When an In atom (bonded to 6 O; to 5 O without the defect; 3.35 Å from the defect) at an O vacancy holding one H (charge +1; as H on metal; the missing O was bonded to 3 In; nearest metals In at 1.9 Å, In at 2.2 Å, In at 2.8 Å, In at 3.3 Å and In at 3.6 Å) in amorphous In-Ga-Zn oxide (In:Ga:Zn = 10:1:1) is calculated with r²SCAN (remark: not checked against measurements; a learned potential made the glass; without the cell's charged background, about 0.2 eV higher per unit of positive charge; with the core hole its sign may differ), the ΔEB(In 1s, initial state) with respect to the pristine-film In average is 0.21 eV and the initial-state indium 1s core-electron binding energy minus that of the same atom without the defect is 0.03 eV.
We ran r²SCAN on an In atom (bonded to 6 O; 3.54 Å from the defect) at interstitial H (charge -1; as H on metal; nearest metals Zn at 1.6 Å, Zn at 1.7 Å, Zn at 2.9 Å, Ga at 3.2 Å and In at 3.5 Å) in amorphous mixed oxide of indium, gallium and zinc in the atomic proportions 1:1:4 (remark: not checked against measurements; a learned potential made the glass; usually not the lowest form at this charge; includes a lasting rearrangement of the glass; without the cell's charged background, about 0.2 eV higher per unit of positive charge; with the core hole its sign may differ) and found that its ΔEB(In 1s, initial state) with respect to the pristine-film In average is 0.18 eV and its initial-state indium 1s core-electron binding energy minus that of the same atom without the defect is 0.27 eV.
When an In atom (with a share of the trapped electrons; neighbours O at 2.13, 2.21 and 2.46 Å; nearest metal Ga at 2.89 Å; 3.28 Å from the defect) at interstitial H (charge -1; as a hydroxyl; nearest metals Ga at 2.4 Å, Zn at 2.6 Å, In at 2.7 Å, Ga at 2.8 Å and In at 2.9 Å) in amorphous mixed oxide of indium, gallium and zinc in the atomic proportions 3:2:1 is calculated with r²SCAN (remark: not checked against measurements; a learned potential made the glass; it may ionize in a larger cell; metals trap two of the electrons, and in HSE06 such forms are almost never as stable as charge +1; without the cell's charged background, about 0.2 eV higher per unit of positive charge; with the core hole its sign may differ), the ΔEB(In 1s, initial state) with respect to the pristine-film In average is 0.45 eV and the initial-state indium 1s core-electron binding energy minus that of the same atom without the defect is 0.17 eV.
When an In atom (bonded to 5 O; to 6 O without the defect; 2.34 Å from the defect) at an O vacancy holding one H (charge +1; as H on metal; the missing O was bonded to 3 In and 1 Ga; nearest metals In at 2.1 Å, In at 2.2 Å, Ga at 2.3 Å, In at 2.3 Å and Ga at 3.3 Å) in amorphous InGaZnO₄ is calculated with r²SCAN (remark: not checked against measurements; a learned potential made the glass; without the cell's charged background, about 0.2 eV higher per unit of positive charge; with the core hole its sign may differ), the ΔEB(In 1s, initial state) with respect to the pristine-film In average is 0.74 eV and the initial-state indium 1s core-electron binding energy minus that of the same atom without the defect is 0.33 eV.
When an In atom (bonded to 6 O; 3.93 Å from the defect) at interstitial H (charge +1; as a hydroxyl; nearest metals In at 2.6 Å, In at 2.7 Å, In at 2.7 Å, In at 2.8 Å and In at 3.0 Å) in amorphous In-Zn oxide (In:Zn = 5:1) is calculated with r²SCAN (remark: not checked against measurements; a learned potential made the glass; without the cell's charged background, about 0.2 eV higher per unit of positive charge; with the core hole its sign may differ), the ΔEB(In 1s, initial state) with respect to the pristine-film In average is 0.10 eV and the initial-state indium 1s core-electron binding energy minus that of the same atom without the defect is 0.06 eV.
When an In atom (bonded to 5 O; 3.15 Å from the defect) at interstitial H (charge -1; as a hydroxyl; nearest metals Ga at 2.6 Å, In at 2.6 Å, In at 2.6 Å, In at 2.7 Å and In at 3.2 Å) in amorphous oxide of In and Ga in the atomic ratio 1:1 is calculated with r²SCAN (remark: not checked against measurements; a learned potential made the glass; it may ionize in a larger cell; metals trap two of the electrons, and in HSE06 such forms are almost never as stable as charge +1; without the cell's charged background, about 0.2 eV higher per unit of positive charge; with the core hole its sign may differ), the ΔEB(In 1s, initial state) with respect to the pristine-film In average is 0.10 eV and the initial-state indium 1s core-electron binding energy minus that of the same atom without the defect is -0.07 eV.
When an In atom (bonded to 6 O; 3.93 Å from the defect) at an O vacancy (charge +2; the missing O was bonded to 1 Ga and 3 Zn; nearest metals Zn at 2.1 Å, Ga at 2.3 Å, Zn at 2.5 Å, Zn at 2.6 Å and Zn at 3.1 Å) in amorphous mixed oxide of indium, gallium and zinc in the atomic proportions 1:3:6 is calculated with r²SCAN (remark: not checked against measurements; a learned potential made the glass; includes a lasting rearrangement of the glass; without the cell's charged background, about 0.2 eV higher per unit of positive charge; with the core hole its sign may differ), the ΔEB(In 1s, initial state) with respect to the pristine-film In average is -0.42 eV and the initial-state indium 1s core-electron binding energy minus that of the same atom without the defect is -0.23 eV.
When an In atom (bonded to 6 O; to 5 O without the defect; 3.32 Å from the defect) at interstitial H (charge +1; as a hydroxyl; nearest metals Zn at 2.3 Å, In at 2.6 Å, Ga at 2.7 Å, In at 2.7 Å and In at 2.9 Å) in amorphous mixed oxide of indium, gallium and zinc in the atomic proportions 4:1:1 is calculated with r²SCAN (remark: not checked against measurements; a learned potential made the glass; includes a lasting rearrangement of the glass; without the cell's charged background, about 0.2 eV higher per unit of positive charge; with the core hole its sign may differ), the ΔEB(In 1s, initial state) with respect to the pristine-film In average is 0.36 eV and the initial-state indium 1s core-electron binding energy minus that of the same atom without the defect is 0.27 eV.
When an In atom (bonded to 5 O; 3.34 Å from the defect) at interstitial H (charge -1; as H on metal; nearest metals In at 1.9 Å, In at 1.9 Å, Ga at 2.5 Å, Ga at 2.6 Å and In at 3.2 Å) in amorphous oxide of In and Ga in the atomic ratio 2:1 is calculated with r²SCAN (remark: not checked against measurements; a learned potential made the glass; usually not the lowest form at this charge; includes a lasting rearrangement of the glass; without the cell's charged background, about 0.2 eV higher per unit of positive charge; with the core hole its sign may differ), the ΔEB(In 1s, initial state) with respect to the pristine-film In average is -0.27 eV and the initial-state indium 1s core-electron binding energy minus that of the same atom without the defect is -0.14 eV.
We ran r²SCAN on an In atom (with a share of the trapped electrons; neighbours O at 2.08, 2.16, 2.17 and 2.57 Å; nearest metal Zn at 3.14 Å; 3.02 Å from the defect) at interstitial H (charge -1; as a hydroxyl; nearest metals Zn at 2.5 Å, Ga at 2.9 Å, In at 2.9 Å, Ga at 2.9 Å and In at 3.0 Å) in amorphous In-Ga-Zn oxide (In:Ga:Zn = 3:1:2) (remark: not checked against measurements; a learned potential made the glass; it may ionize in a larger cell; metals trap two of the electrons, and in HSE06 such forms are almost never as stable as charge +1; without the cell's charged background, about 0.2 eV higher per unit of positive charge; with the core hole its sign may differ) and found that its ΔEB(In 1s, initial state) with respect to the pristine-film In average is 0.08 eV and its initial-state indium 1s core-electron binding energy minus that of the same atom without the defect is 0.03 eV.
We ran r²SCAN on an In atom (bonded to 5 O; 3.95 Å from the defect) at an O vacancy holding two H (charge 0; as two H on metals; the missing O was bonded to 2 Ga and 1 Zn; nearest metals Ga at 1.9 Å, Zn at 1.9 Å, Ga at 2.2 Å, Ga at 2.8 Å and In at 3.6 Å) in amorphous mixed oxide of indium, gallium and zinc in the atomic proportions 2:1:1 (remark: not checked against measurements; a learned potential made the glass; includes a lasting rearrangement of the glass; with the core hole its sign may differ) and found that its ΔEB(In 1s, initial state) with respect to the pristine-film In average is 0.02 eV and its initial-state indium 1s core-electron binding energy minus that of the same atom without the defect is 0.25 eV.
When an In atom (with a share of the trapped electrons; neighbours O at 2.14, 2.23 and 2.45 Å; H at 1.97 Å; nearest metal In at 3.24 Å; 1.52 Å from the defect) at an O vacancy holding one H (charge -1; as H on metal; the missing O was bonded to 3 In; nearest metals In at 1.5 Å, In at 2.1 Å, In at 2.4 Å, Zn at 2.4 Å and In at 3.6 Å) in amorphous In-Zn oxide (In:Zn = 2:1) is calculated with r²SCAN (remark: not checked against measurements; a learned potential made the glass; it may ionize in a larger cell; metals trap two of the electrons, and in HSE06 such forms are almost never as stable as charge +1; includes a lasting rearrangement of the glass; without the cell's charged background, about 0.2 eV higher per unit of positive charge; with the core hole its sign may differ), the ΔEB(In 1s, initial state) with respect to the pristine-film In average is 0.50 eV and the initial-state indium 1s core-electron binding energy minus that of the same atom without the defect is 0.25 eV.
We ran r²SCAN on an In atom (bonded to 5 O and 1 H; to 6 O without the defect; 1.84 Å from the defect) at an O vacancy holding two H (charge 0; as two H on metals; the missing O was bonded to 3 In; nearest metals In at 2.0 Å, In at 2.2 Å, In at 2.5 Å, Zn at 2.6 Å and In at 3.6 Å) in amorphous mixed oxide of indium, gallium and zinc in the atomic proportions 3:1:1 (remark: not checked against measurements; a learned potential made the glass; with the core hole its sign may differ) and found that its ΔEB(In 1s, initial state) with respect to the pristine-film In average is 0.00 eV and its initial-state indium 1s core-electron binding energy minus that of the same atom without the defect is -0.29 eV.
When an In atom (bonded to 5 O; 3.49 Å from the defect) at an O vacancy holding one H (charge +1; as H on metal; the missing O was bonded to 3 In and 1 Zn; nearest metals In at 2.0 Å, In at 2.3 Å, In at 2.5 Å, Zn at 2.6 Å and Zn at 2.6 Å) in amorphous oxide of In and Zn in the atomic ratio 1:1 is calculated with r²SCAN (remark: not checked against measurements; a learned potential made the glass; without the cell's charged background, about 0.2 eV higher per unit of positive charge; with the core hole its sign may differ), the ΔEB(In 1s, initial state) with respect to the pristine-film In average is 0.13 eV and the initial-state indium 1s core-electron binding energy minus that of the same atom without the defect is -0.19 eV.
When an In atom (bonded to 5 O; 3.88 Å from the defect) at interstitial H (charge -1; as H on metal; nearest metals Ga at 1.6 Å, Ga at 2.0 Å, Ga at 2.4 Å, In at 3.1 Å and Ga at 3.2 Å) in amorphous oxide of In and Ga in the atomic ratio 1:5 is calculated with r²SCAN (remark: not checked against measurements; a learned potential made the glass; usually not the lowest form at this charge; without the cell's charged background, about 0.2 eV higher per unit of positive charge; with the core hole its sign may differ), the ΔEB(In 1s, initial state) with respect to the pristine-film In average is -0.04 eV and the initial-state indium 1s core-electron binding energy minus that of the same atom without the defect is -0.05 eV.
When an In atom (bonded to 4 O; to 5 O without the defect; 3.92 Å from the defect) at an O vacancy (charge +2; the missing O was bonded to 2 In, 1 Ga and 1 Zn; nearest metals Zn at 1.8 Å, Ga at 2.5 Å, In at 2.6 Å, In at 2.7 Å and Zn at 3.5 Å) in amorphous mixed oxide of indium, gallium and zinc in the atomic proportions 4:2:3 is calculated with r²SCAN (remark: not checked against measurements; a learned potential made the glass; the structure isn't a minimum in HSE06; without the cell's charged background, about 0.2 eV higher per unit of positive charge; with the core hole its sign may differ), the ΔEB(In 1s, initial state) with respect to the pristine-film In average is 0.40 eV and the initial-state indium 1s core-electron binding energy minus that of the same atom without the defect is 0.38 eV.
When an In atom (bonded to 6 O; 3.54 Å from the defect) at an O vacancy (charge +2; the missing O was bonded to 1 In and 2 Ga; nearest metals Ga at 2.1 Å, In at 2.4 Å, Ga at 2.5 Å, Ga at 3.2 Å and Ga at 3.4 Å) in amorphous In-Ga-Zn oxide (In:Ga:Zn = 1:2:1) is calculated with r²SCAN (remark: not checked against measurements; a learned potential made the glass; without the cell's charged background, about 0.2 eV higher per unit of positive charge; with the core hole its sign may differ), the ΔEB(In 1s, initial state) with respect to the pristine-film In average is 0.27 eV and the initial-state indium 1s core-electron binding energy minus that of the same atom without the defect is 0.28 eV.
When an In atom (bonded to 6 O; 2.70 Å from the defect) at interstitial H (charge +1; as a hydroxyl; nearest metals Zn at 2.4 Å, Zn at 2.6 Å, In at 2.7 Å, In at 2.9 Å and Zn at 3.0 Å) in amorphous mixed oxide of indium, gallium and zinc in the atomic proportions 5:1:6 is calculated with r²SCAN (remark: not checked against measurements; a learned potential made the glass; without the cell's charged background, about 0.2 eV higher per unit of positive charge; with the core hole its sign may differ), the ΔEB(In 1s, initial state) with respect to the pristine-film In average is 0.10 eV and the initial-state indium 1s core-electron binding energy minus that of the same atom without the defect is 0.38 eV.
When an In atom (bonded to 5 O and 1 H; to 6 O without the defect; 1.99 Å from the defect) at interstitial H (charge -1; as H on metal; nearest metals In at 1.9 Å, In at 2.0 Å, Zn at 2.8 Å, In at 2.9 Å and Ga at 3.2 Å) in amorphous mixed oxide of indium, gallium and zinc in the atomic proportions 1:4:1 is calculated with r²SCAN (remark: not checked against measurements; a learned potential made the glass; usually not the lowest form at this charge; without the cell's charged background, about 0.2 eV higher per unit of positive charge; with the core hole its sign may differ), the ΔEB(In 1s, initial state) with respect to the pristine-film In average is -0.25 eV and the initial-state indium 1s core-electron binding energy minus that of the same atom without the defect is 0.07 eV.
We ran r²SCAN on an In atom (bonded to 5 O; 3.40 Å from the defect) at interstitial H (charge -1; as H on metal; nearest metals In at 1.8 Å, In at 2.0 Å, In at 3.1 Å, In at 3.4 Å and In at 3.4 Å) in amorphous In₂O₃ (remark: not checked against measurements; a learned potential made the glass; usually not the lowest form at this charge; includes a lasting rearrangement of the glass; without the cell's charged background, about 0.2 eV higher per unit of positive charge; with the core hole its sign may differ) and found that its ΔEB(In 1s, initial state) with respect to the pristine-film In average is 0.05 eV and its initial-state indium 1s core-electron binding energy minus that of the same atom without the defect is 0.04 eV.
We ran r²SCAN on an In atom (bonded to 5 O; 3.90 Å from the defect) at an O vacancy holding one H (charge -1; as H on metal; the missing O was bonded to 1 In and 2 Ga; nearest metals Ga at 1.8 Å, Ga at 1.8 Å, In at 2.1 Å, Ga at 3.6 Å and Ga at 3.6 Å) in amorphous mixed oxide of indium, gallium and zinc in the atomic proportions 2:3:1 (remark: not checked against measurements; a learned potential made the glass; it may ionize in a larger cell; metals trap two of the electrons, and in HSE06 such forms are almost never as stable as charge +1; without the cell's charged background, about 0.2 eV higher per unit of positive charge; with the core hole its sign may differ) and found that its ΔEB(In 1s, initial state) with respect to the pristine-film In average is 0.10 eV and its initial-state indium 1s core-electron binding energy minus that of the same atom without the defect is -0.08 eV.
We ran r²SCAN on an In atom (bonded to 6 O; 3.96 Å from the defect) at interstitial H (charge -1; as a hydroxyl; nearest metals Zn at 2.3 Å, Zn at 2.3 Å, In at 2.5 Å, Zn at 2.6 Å and Zn at 2.6 Å) in amorphous oxide of In and Zn in the atomic ratio 1:5 (remark: not checked against measurements; a learned potential made the glass; it may ionize in a larger cell; metals trap two of the electrons, and in HSE06 such forms are almost never as stable as charge +1; includes a lasting rearrangement of the glass; without the cell's charged background, about 0.2 eV higher per unit of positive charge; with the core hole its sign may differ) and found that its ΔEB(In 1s, initial state) with respect to the pristine-film In average is 0.07 eV and its initial-state indium 1s core-electron binding energy minus that of the same atom without the defect is 0.00 eV.
We ran r²SCAN on an In atom (bonded to 5 O; to 6 O without the defect; 2.45 Å from the defect) at an O vacancy (charge 0; the missing O was bonded to 3 In and 1 Zn; nearest metals Zn at 1.6 Å, In at 2.0 Å, In at 2.2 Å, In at 2.4 Å and In at 3.6 Å) in amorphous In-Ga-Zn oxide (In:Ga:Zn = 5:1:3) (remark: not checked against measurements; a learned potential made the glass; it may ionize in a larger cell; with the core hole its sign may differ) and found that its ΔEB(In 1s, initial state) with respect to the pristine-film In average is 0.56 eV and its initial-state indium 1s core-electron binding energy minus that of the same atom without the defect is 0.35 eV.
When an In atom (bonded to 6 O; 2.55 Å from the defect) at interstitial H (charge +1; as a hydroxyl; nearest metals Ga at 2.5 Å, Ga at 2.5 Å, In at 2.6 Å, Ga at 2.7 Å and In at 3.1 Å) in amorphous In-Ga-Zn oxide (In:Ga:Zn = 2:2:1) is calculated with r²SCAN (remark: not checked against measurements; a learned potential made the glass; without the cell's charged background, about 0.2 eV higher per unit of positive charge; with the core hole its sign may differ), the ΔEB(In 1s, initial state) with respect to the pristine-film In average is 0.39 eV and the initial-state indium 1s core-electron binding energy minus that of the same atom without the defect is -0.18 eV.